Calculated properties

HfO₂:Ce (Pca2₁, Ce on 12.5% of cation sites), (001) film at -2% biaxial strain, one quasi-random Hf28Ce4O64 cell
functional: r2SCAN+rVV10
Born effective charge Z* of Ce (average): 5.53 e
Born effective charge Z* of Hf (average): 5.27 e
Born effective charge Z* of O (average): -2.65 e